* Ag₂(HF₂)F₅ in #5: r2SCAN magnetic moment 0.00 μ_B/atom
* silver(III) oxide (Ag₂O₃) in #43: HSE06 theoretical direct band gap 1.96 eV
* Cu3Rh4O8 in C2/m: r2SCAN maximum magnetic moment on an individual atom 0.15 μ_B, magnetization 0.06 T, absolute spin polarisation at the Fermi level 77 %, ferromagnetic stabilization energy relative to the lowest competing magnetic order 6 meV per magnetic atom
* CoCO3 in R-3c: r2SCAN theoretical bandgap 1.55 eV
* RbSnIO₆ in #182: r2SCAN+rVV10 magnetic moment 0.00 μ_B/atom
* palladium selenite (PdSeO₃) in #11: PBE formation energy per atom -0.62 eV/atom
* Co₃Ni₄H₃ in #146: r2SCAN formation energy per atom 0.05 eV/atom
* LaFeC₂ in #38: r2SCAN density 6.37 g/cm³, energy relative to competing phases 27 meV/atom, E_coh per atom 6.17 eV/atom, DOS at E_F 0.02 per eV per atom
* Lu2NSeF in P3m1: r2SCAN formation energy per atom -2.58 eV/atom
* pyrite iridium oxide: PBE formation energy per atom -0.69 eV/atom; vs lab value: IrO2 (tetragonal, P42/mnm): formation enthalpy = -249.4 kJ/mol (298 K)
* Sc₃Pd₃BeSi₂ in #189: r2SCAN density 6.07 g/cm³, energy relative to competing phases -12 meV/atom, E_coh per atom 5.07 eV/atom, DOS at E_F 0.50 per eV per atom
* AgHgSI in Pmma: HSE06 theoretical bandgap 2.34 eV